{"compound": "ScSiSe3", "space_group": "R-3", "system": "sheet, 1 layer", "method": "rVV10", "hole effective mass (harmonic mean over directions) [m_e]": 0.302}
{"compound": "monoclinic HfTiSnSe3S3", "space_group": "Cm, no. 8", "method": "GAM", "hole effective mass (harmonic mean over directions) [m_e]": 0.397}